amorphous InGaZnO4 of low density (5.53 g/cm³), Zn atom (bonded to 4 O; 3.24 Å from the defect) at an O vacancy with one H 3.2 Å away (charge -1; as H on metal; the missing O was bonded to 3 In and 1 Ga; the metals nearest to the vacant site are Zn at 1.4 Å, In at 1.8 Å, In at 2.3 Å, Ga at 3.0 Å and Ga at 3.5 Å) by HSE06 on r2SCAN geometries (remark: such values missed their lab check; a learned potential made the glass; metals trap two of the electrons, and in HSE06 such forms are almost never as stable as charge +1; includes a lasting rearrangement of the glass) => ⁶⁷Zn quadrupole coupling constant (C_Q) -23.0 MHz
amorphous oxide of Ga and Zn in the atomic ratio 2:1, Zn atom (bonded to 4 O; 2.60 Å from the defect) at interstitial H (charge +1; as a hydroxyl; nearest metals Ga at 2.3 Å, Ga at 2.4 Å, Ga at 2.6 Å, Zn at 2.6 Å and Zn at 3.0 Å) by LAK on r2SCAN geometries (remark: such values missed their lab check; a learned potential made the glass) => ⁶⁷Zn quadrupole coupling constant (C_Q) 25.9 MHz
amorphous In-Zn oxide (In:Zn = 1:5), Zn atom (bonded to 4 O; 3.72 Å from the defect) at an O vacancy (charge 0; the missing O was bonded to 1 In and 3 Zn; nearest metals Zn at 1.7 Å, In at 1.8 Å, Zn at 2.1 Å, Zn at 2.2 Å and Zn at 3.2 Å) by DFT-r2SCAN (remark: such values missed their lab check; a learned potential made the glass; includes a lasting rearrangement of the glass) => ⁶⁷Zn quadrupole coupling constant (C_Q) 20.8 MHz, asymmetry parameter η of the electric field gradient tensor 0.37
amorphous oxide of Ga and Zn in the atomic ratio 5:1, Zn atom (bonded to 4 O; 2.94 Å from the defect) at an O vacancy holding two H (charge 0; as two H on metals; the missing O was bonded to 3 Ga; nearest metals Ga at 1.7 Å, Ga at 1.9 Å, Ga at 2.0 Å, Ga at 3.2 Å and Zn at 3.2 Å) by HSE06 on r2SCAN geometries (remark: such values missed their lab check; a learned potential made the glass; includes a lasting rearrangement of the glass) => ⁶⁷Zn quadrupole coupling constant (C_Q) -13.6 MHz
amorphous oxide of Ga and Zn in the atomic ratio 1:5, Zn atom (bonded to 3 O; to 4 O without the defect; 1.80 Å from the defect) at an O vacancy (charge +2; the missing O was bonded to 1 Ga and 2 Zn; nearest metals Zn at 1.8 Å, Zn at 1.8 Å, Ga at 2.9 Å, Zn at 3.1 Å and Zn at 3.5 Å) by HSE06 on r2SCAN geometries (remark: such values missed their lab check; a learned potential made the glass) => ⁶⁷Zn quadrupole coupling constant (C_Q) 49.8 MHz
amorphous indium gallium zinc oxide with an atomic ratio of In:Ga:Zn = 1:3:6, Zn atom (bonded to 3 O and 1 H; to 4 O without the defect; 1.93 Å from the defect) at an O vacancy holding two H (charge 0; as two H on metals; the missing O was bonded to 2 Ga and 1 Zn; nearest metals Ga at 1.8 Å, Ga at 1.9 Å, Zn at 2.5 Å, Ga at 2.6 Å and Zn at 3.2 Å) by HSE06 on r2SCAN geometries (remark: such values missed their lab check; a learned potential made the glass) => ⁶⁷Zn quadrupole coupling constant (C_Q) 41.2 MHz
amorphous In-Zn oxide (In:Zn = 1:3), Zn atom (with a share of the trapped electrons; neighbours O at 1.92, 1.95 and 2.33 Å; nearest metal In at 2.51 Å; 2.68 Å from the defect) at interstitial H (charge -1; as a hydroxyl; nearest metals Zn at 2.5 Å, Zn at 2.6 Å, Zn at 2.7 Å, Zn at 2.7 Å and In at 2.9 Å) by DFT-r2SCAN (remark: such values missed their lab check; a learned potential made the glass; it may ionize in a larger cell; metals trap two of the electrons, and in HSE06 such forms are almost never as stable as charge +1; includes a lasting rearrangement of the glass) => ⁶⁷Zn quadrupole coupling constant (C_Q) 30.7 MHz, asymmetry parameter η of the electric field gradient tensor 0.47
amorphous indium gallium zinc oxide with an atomic ratio of In:Ga:Zn = 1:1:4, Zn atom (bonded to 5 O; to 4 O without the defect; 2.51 Å from the defect) at interstitial H (charge +1; as a hydroxyl; nearest metals Zn at 2.4 Å, Zn at 2.5 Å, Zn at 2.5 Å, Zn at 2.7 Å and In at 3.2 Å) by DFT-r2SCAN (remark: such values missed their lab check; a learned potential made the glass; the sign means little, as η is near 1) => ⁶⁷Zn quadrupole coupling constant (C_Q) 17.3 MHz, asymmetry parameter η of the electric field gradient tensor 0.94
amorphous indium gallium zinc oxide with an atomic ratio of In:Ga:Zn = 2:1:3, Zn atom (bonded to 4 O; 3.61 Å from the defect) at an O vacancy (charge +2; the missing O was bonded to 2 Ga and 2 Zn; nearest metals Ga at 1.9 Å, Zn at 2.4 Å, Ga at 2.4 Å, Zn at 2.5 Å and Zn at 3.6 Å) by HSE06 on r2SCAN geometries (remark: such values missed their lab check; a learned potential made the glass; includes a lasting rearrangement of the glass) => ⁶⁷Zn quadrupole coupling constant (C_Q) 29.4 MHz
amorphous Ga-Zn oxide (Ga:Zn = 1:2), Zn atom (bonded to 3 O; to 4 O without the defect; 1.86 Å from the defect) at an O vacancy (charge 0; the missing O was bonded to 1 Ga and 3 Zn; nearest metals Zn at 1.7 Å, Zn at 1.8 Å, Zn at 1.9 Å, Ga at 3.0 Å and Zn at 3.2 Å) by DFT-r2SCAN (remark: such values missed their lab check; a learned potential made the glass; includes a lasting rearrangement of the glass) => ⁶⁷Zn quadrupole coupling constant (C_Q) 12.4 MHz, asymmetry parameter η of the electric field gradient tensor 0.32
amorphous indium gallium zinc oxide with an atomic ratio of In:Ga:Zn = 1:1:2, Zn atom (bonded to 4 O; 3.40 Å from the defect) at an O vacancy (charge +2; the missing O was bonded to 2 In and 2 Zn; nearest metals Zn at 2.3 Å, In at 2.3 Å, In at 2.3 Å, Zn at 2.8 Å and Zn at 3.2 Å) by HSE06 on r2SCAN geometries (remark: such values missed their lab check; a learned potential made the glass) => ⁶⁷Zn quadrupole coupling constant (C_Q) 28.8 MHz
amorphous indium gallium zinc oxide with an atomic ratio of In:Ga:Zn = 5:1:6, Zn atom (bonded to 4 O; 3.31 Å from the defect) at interstitial H (charge -1; as H on metal; nearest metals Zn at 1.7 Å, In at 1.9 Å, Zn at 2.2 Å, Zn at 3.3 Å and Zn at 3.3 Å) by DFT-r2SCAN (remark: such values missed their lab check; a learned potential made the glass; usually not the lowest form at this charge) => ⁶⁷Zn quadrupole coupling constant (C_Q) 28.5 MHz, asymmetry parameter η of the electric field gradient tensor 0.58
amorphous In-Zn oxide (In:Zn = 2:1), Zn atom (bonded to 4 O; 3.14 Å from the defect) at interstitial H (charge -1; as H on metal; nearest metals Zn at 2.0 Å, In at 2.0 Å, Zn at 2.0 Å, Zn at 2.3 Å and Zn at 3.1 Å) by DFT-r2SCAN (remark: such values missed their lab check; a learned potential made the glass; it may ionize in a larger cell; usually not the lowest form at this charge; the sign means little, as η is near 1) => ⁶⁷Zn quadrupole coupling constant (C_Q) 10.3 MHz, asymmetry parameter η of the electric field gradient tensor 0.90
amorphous oxide of Ga and Zn in the atomic ratio 1:1, Zn atom (bonded to 3 O; 2.37 Å from the defect) at interstitial H (charge -1; as a hydroxyl; nearest metals Zn at 2.4 Å, Zn at 2.5 Å, Ga at 2.6 Å, Zn at 2.7 Å and Ga at 2.9 Å) by LAK on r2SCAN geometries (remark: such values missed their lab check; a learned potential made the glass; metals trap two of the electrons) => ⁶⁷Zn quadrupole coupling constant (C_Q) 47.8 MHz
amorphous indium gallium zinc oxide with an atomic ratio of In:Ga:Zn = 2:1:2, Zn atom (bonded to 4 O; 2.50 Å from the defect) at two interstitial H from a split H2 (charge 0; as one H on metal and a hydroxyl; the metals nearest to either H are In at 1.9 Å, Zn at 2.4 Å, Zn at 2.4 Å, Zn at 2.5 Å and Zn at 2.5 Å) by HSE06 on r2SCAN geometries (remark: such values missed their lab check; a learned potential made the glass) => ⁶⁷Zn quadrupole coupling constant (C_Q) -25.7 MHz
amorphous oxide of In and Zn in the atomic ratio 1:1, Zn atom (with a share of the trapped electrons; neighbours O at 1.86, 1.99 and 2.01 Å; nearest metal In at 2.66 Å; 5.62 Å from the defect) at interstitial H (charge -1; as a hydroxyl; nearest metals In at 2.5 Å, In at 2.7 Å, In at 2.8 Å, In at 2.8 Å and In at 3.1 Å) by LAK on r2SCAN geometries (remark: such values missed their lab check; a learned potential made the glass; it may ionize in a larger cell; metals trap two of the electrons, and in HSE06 such forms are almost never as stable as charge +1) => ⁶⁷Zn quadrupole coupling constant (C_Q) -23.4 MHz, asymmetry parameter η of the electric field gradient tensor 0.21
amorphous indium gallium zinc oxide with an atomic ratio of In:Ga:Zn = 1:4:1, Zn atom (bonded to 3 O; to 4 O without the defect; 1.80 Å from the defect) at an O vacancy (charge 0; the missing O was bonded to 1 In, 2 Ga and 1 Zn; nearest metals Ga at 1.5 Å, Zn at 1.8 Å, In at 2.3 Å, Ga at 2.8 Å and Zn at 3.1 Å) by DFT-r2SCAN (remark: such values missed their lab check; a learned potential made the glass) => ⁶⁷Zn quadrupole coupling constant (C_Q) -11.5 MHz, asymmetry parameter η of the electric field gradient tensor 0.16
amorphous oxide of In and Zn in the atomic ratio 1:2, Zn atom (bonded to 3 O; to 4 O without the defect; 1.83 Å from the defect) at an O vacancy holding one H (charge -1; as H on metal; the missing O was bonded to 4 Zn; nearest metals Zn at 1.6 Å, Zn at 1.6 Å, Zn at 1.8 Å, Zn at 2.1 Å and Zn at 3.3 Å) by LAK on r2SCAN geometries (remark: such values missed their lab check; a learned potential made the glass; it may ionize in a larger cell; metals trap two of the electrons, and in HSE06 such forms are almost never as stable as charge +1) => ⁶⁷Zn quadrupole coupling constant (C_Q) -17.1 MHz
amorphous indium gallium zinc oxide with an atomic ratio of In:Ga:Zn = 3:1:2, Zn atom (bonded to 5 O; 3.75 Å from the defect) at an O vacancy holding two H (charge 0; as two H on metals; the missing O was bonded to 2 In, 1 Ga and 1 Zn; nearest metals In at 2.0 Å, In at 2.2 Å, Ga at 2.3 Å, Zn at 2.8 Å and Ga at 3.3 Å) by LAK on r2SCAN geometries (remark: such values missed their lab check; a learned potential made the glass; includes a lasting rearrangement of the glass) => ⁶⁷Zn quadrupole coupling constant (C_Q) 17.2 MHz
amorphous indium gallium zinc oxide with an atomic ratio of In:Ga:Zn = 1:2:1, Zn atom (bonded to 5 O; 3.98 Å from the defect) at interstitial H (charge -1; as H on metal; nearest metals Ga at 1.6 Å, Zn at 2.1 Å, In at 2.8 Å, Zn at 3.0 Å and Zn at 3.2 Å) by HSE06 on r2SCAN geometries (remark: such values missed their lab check; a learned potential made the glass; usually not the lowest form at this charge) => ⁶⁷Zn quadrupole coupling constant (C_Q) -25.5 MHz
amorphous indium gallium zinc oxide with an atomic ratio of In:Ga:Zn = 2:3:1, Zn atom (bonded to 4 O; 3.24 Å from the defect) at an O vacancy (charge +2; the missing O was bonded to 2 Ga and 1 Zn; nearest metals Zn at 2.2 Å, In at 2.5 Å, Ga at 2.7 Å, Ga at 3.0 Å and Zn at 3.2 Å) by HSE06 on r2SCAN geometries (remark: such values missed their lab check; a learned potential made the glass) => ⁶⁷Zn quadrupole coupling constant (C_Q) -26.1 MHz
amorphous oxide of In and Zn in the atomic ratio 5:1, Zn atom (bonded to 4 O; 2.30 Å from the defect) at interstitial H (charge +1; as a hydroxyl; nearest metals Zn at 2.3 Å, In at 2.4 Å, In at 2.4 Å, In at 2.6 Å and In at 3.7 Å) by LAK on r2SCAN geometries (remark: such values missed their lab check; a learned potential made the glass) => ⁶⁷Zn quadrupole coupling constant (C_Q) 26.5 MHz
amorphous indium gallium zinc oxide with an atomic ratio of In:Ga:Zn = 1:3:2, Zn atom (bonded to 4 O at 1.92 to 2.03 Å), defect-free, quenched sample 6 by DFT-r2SCAN (remark: such values missed their lab check; a learned potential made the glass) => ⁶⁷Zn quadrupole coupling constant (C_Q) 14.2 MHz, asymmetry parameter η of the electric field gradient tensor 0.55